At the r2SCAN+rVV10 level, VSb2I2 in #164 shows a density of 5.36 g/cm3, a ΔE vs. competing phases of 35 meV per atom and an energy of cohesion of 3.16 eV/atom.